DFT results

| Compound | Symmetry | Case | Theory | Remark | Energy of formation [eV] |
|---|---|---|---|---|---|
| Sc2HfIr9 | No. 123 | neutral N interstitial, pure-element reservoirs, 24-atom supercell | PET-OMAD-S (machine-learned potential) | - | 0.89 |
| YZrPSe | No. 160 | neutral interstitial Se, pure-element reservoirs, 28-atom supercell | DFT-PBEsol | - | 2.46 |
| CaAgF4 | No. 15 | neutral interstitial F, pure-element reservoirs, 24-atom supercell | DFT (r2SCAN) | - | -1.29 |
| ordered Ga0.5Al0.5Se0.875S0.125 | No. 156 | neutral missing Al atom (site 2 of 4), pure-element reservoirs, 48-atom supercell | HSE06+D3(BJ) | doubtful: it includes the strain energy of another functional's geometry | 3.10 |
| Ru3CoNi2Al6 | I4/mmm | neutral Ru-on-Al antisite (8-fold site), 24-atom cell, from the pure elements | MACE-MPA-0 (machine-learned potential) | - | 2.77 |
| RbGeO6I | No. 149 | neutral interstitial Ge, pure-element reservoirs, 27-atom supercell | DFT-PBEsol | - | 0.35 |
| Hf2TiGeO8 | No. 10 | neutral Ti on the Hf site, pure-element reservoirs, 24-atom supercell | hybrid DFT (HSE06) | doubtful | 1.12 |
| In3AlSb4 | P-1 | neutral H interstitial, 32-atom cell, from the pure elements | WC | doubtful: it includes the strain energy of another functional's geometry | 0.62 |
| FeCo5Ni12 | No. 65 | neutral missing Co atom (site 3 of 3), pure-element reservoirs, 36-atom supercell | hybrid DFT (HSE06) | doubtful: it includes the strain energy of another functional's geometry | 1.57 |
| CrRh2Se4 | No. 2 | neutral missing Rh atom, pure-element reservoirs, 28-atom supercell | DFT (r2SCAN) | - | 0.57 |
| Ti3CoAl8 | No. 10 | neutral missing Al atom (site 3 of 5), pure-element reservoirs, 24-atom supercell | r2SCAN+rVV10 | - | 2.10 |
| Ti4MoAl3 | No. 8 | neutral Ti on the Al site (next to 3 Al, 2 Mo and 7 Ti), pure-element reservoirs, 32-atom supercell | hybrid DFT (HSE06) | doubtful: it includes the strain energy of another functional's geometry | 0.74 |
| Cd4HgZnTe6 | No. 146 | neutral interstitial Te, pure-element reservoirs, 24-atom supercell | DFT-PBEsol | - | 1.54 |
| Sc6Ru5Fe | No. 71 | neutral Fe on the Ru site (site 3 of 3), pure-element reservoirs, 24-atom supercell | MACE-MPA-0 (machine-learned potential) | - | 0.91 |
| ZrMnRh2 | No. 123 | neutral B interstitial, pure-element reservoirs, 32-atom supercell | DFT (r2SCAN) | not the ground state | 0.43 |
| IrNiSi | No. 129 | neutral Ir on the Ni site, pure-element reservoirs, 24-atom supercell | BLYP | doubtful: it includes the strain energy of another functional's geometry | 1.12 |
| In6PAs4Sb | P3m1 | neutral In vacancy (site 2 of 6), 36-atom cell, from the pure elements | MACE-MPA-0 (machine-learned potential) | - | 2.87 |
| Fe3PtNi8 | P2/m | neutral Ni vacancy (site 1 of 5), 24-atom cell, from the pure elements | PET-OMat-S (machine-learned potential) | - | 1.79 |
| MgAu5As | No. 123 | neutral missing Au atom (10-fold site), pure-element reservoirs, 28-atom supercell | DFT (r2SCAN) | - | 0.35 |
| ordered Hf0.2Ti0.8Te2 | No. 164 | neutral missing Te atom (site 5 of 5), pure-element reservoirs, 45-atom supercell | rVV10 | - | 2.01 |
| TiSi5C6 | No. 146 | neutral C on the Si site (site 1 of 3), pure-element reservoirs, 48-atom supercell | SG4 | doubtful: it includes the strain energy of another functional's geometry | 4.12 |
| Hf2Pt2InSb | Fdd2 | neutral In vacancy, 24-atom cell, from the pure elements | hybrid DFT (HSE06) | doubtful: it includes the strain energy of another functional's geometry | 4.31 |
| ordered Hg0.4Zn0.6Se | No. 8 | neutral missing Se atom (site 2 of 5), pure-element reservoirs, 30-atom supercell | r2SCAN+rVV10 | - | 1.39 |
| RuCuCo2Al4 | I4/mmm | neutral Ru vacancy, 32-atom cell, from the pure elements | PET-OMAD-S (machine-learned potential) | - | 1.52 |